According to DFT (LDA), TaNb₃Mo₄ intermetallic in Pmmm, #47 (+1.6% uniaxial strain along [010], other dimensions held) has a computed electronic band gap of 0.00 eV.

At the DFT (r2SCAN) level, TiLi2 in P6/mmm shows an atomic volume of 16.9 Å3/atom.

At the DFT-PBEsol level, the copper magnesium gallium sulfide CuMg₂GaS₄ in I-4, #82 shows a VRH shear modulus G of 24.65 GPa, a polycrystalline Young's modulus (Hill) of 66.25 GPa, an elastic constant C11 of 91.40 GPa, an elastic constant C12 of 60.15 GPa and an elastic constant C13 of 61.14 GPa.

At the DFT (LDA) level, NiAu3 in P4/mmm (-4.5% biaxial strain in the (001) plane) shows an electronic DOS in a window of about ±0.2 eV centered on the Fermi energy of 0.624 states/eV per atom and an average vF of 5.166 10⁵ m/s.